Computed values

Calculations on monoclinic Ge6TeSeS4 (Cm) with rev-vdW-DF2 yield a mixing energy relative to Ge6TeSe5 and Ge6TeS5 in the Cm structure of 1.449 meV per atom.